1. initially bare Si(100), with buckled dimers (p(2×2)), then modified (added HCl: 5.1 per nm²), recoil ejection of SiHCl from the surface, kick along the outward normal to the group SiHCl as a whole, which has 2 Si-Si bonds to the surface and whose Si lies 1.93 Å below the highest atom, 1.18 nm² cell at 0 K: DFT (r2SCAN) mean length of its Si-Si bonds to the surface (before the kick) 2.35 Å, Si-H bond length within the group (before the kick) 1.48 Å, Si-Cl bond length within the group (before the kick) 2.06 Å, total QTAIM charge of the group prior to recoil -0.04 e